DFT results

Task: estimate the optB88-vdW//rev-vdW-DF2 result for the reaction of adsorbed H2O with adsorbed F to form adsorbed HF and adsorbed OH on the Al-terminated (001) surface of θ-phase CuAl2 (remark: not checked against measurements).
Answer: reaction energy for separately adsorbed reactants and products 0.70 eV

Q: What does PBE0-D3(BJ) give for gaseous GeCl4?
A: The electric dipole moment is 0.00 D, the HOMO level is -9.67 eV, the computed H-L gap is 7.15 eV, the zero-point vibrational energy is 15.0 kJ mol⁻¹, the S° at T = 298 K is 348 J/(mol K) and the harmonic frequency of the mode with the highest IR intensity is 456 1/cm.

Q: What does CCSD(T)//ωB97X-D3(BJ) give for the gas-phase dissociative ionization e⁻ + InMe2I → InMe2 + I⁺ + 2 e⁻ (remark: not checked against measurements)?
A: The 0 K thermochemical threshold energy is 13.41 eV.

Q: What does r2SCAN give for H at the coincidence interface of Ru(0001) with bcc Ta(110) (1 solute per 0.76 nm², 6:5 surface unit cell match, twist angle 19.5°, Ta strain 0.2% and -1.8%) (remark: not checked against measurements; an idealized interface, with no sites tried inside the Ta; the conductor would break within itself first)?
A: The free-surface segregation energy from an interstitial site in bulk Ru (negative if bound) (solute on the Ta fracture surface) is -1.38 eV.

Q: What does r²SCAN+rVV10 give for a Ru atom (bonded to 4 O, and to 2 Al and 2 Ru of the surface) of intact adsorbed RuO4 on RuAl(110) (clean surface) (at a coverage of 1.00/nm²) (remark: partly dissociated, with a bond stretched by over 18%; at best metastable, as a reacted form is lower)?
A: The interatomic distance between bonded Ru and O atoms is 2.05 Å, the r(Ru_ads–Al_surf) is 2.34 Å, the d(Ru_ads–Ru_surf) is 2.62 Å and the vertical distance above the highest heavy atom of the adsorbate-free surface is 1.5 Å.

Q: What does HSE06//r²SCAN+rVV10 give for a slab of Si0.5Ge0.5(100)-(2×1) with each dimer atom's dangling bond saturated by one Cl and a further 13.1 O atoms adsorbed per nm² (1.23 nm² supercell) (remark: a rebuilt layer, which a real surface needn't reach; one random arrangement of the alloy; r2SCAN+rVV10 missed its lab check on level shifts)?
A: The HOMO level of the slab's upper half relative to vacuum is -5.99 eV and the lowest empty level of the top half of the slab, measured from vacuum is -4.32 eV.

Q: What does r²SCAN+rVV10//rev-vdW-DF2 give for SiH2CH2CHCH2* → SiHCH2CHCH2* + H* on the Si-terminated NiSi2(111) surface (remark: the same calculation in rev-vdW-DF2 missed its lab check; the saddle is mainly another motion than the bond's breaking)?
A: The ETS − EIS, with the adsorbed reactant as initial state is 0.69 eV.

Q: What does transition-state theory on CCSD(T)//PBE0-D3(BJ) give for the gas-phase reaction SnH3(iBu) → SnH4 + Me2C=CH2 (remark: not checked against measurements)?
A: The log10 of the first-order rate coefficient at the high-pressure limit, in s⁻¹, at 200 °C is -22.5, the log10 of the first-order rate coefficient at the high-pressure limit, in s⁻¹, at 300 °C is -16.2 and the log10 of the first-order rate coefficient at the high-pressure limit, in s⁻¹, at 400 °C is -11.9.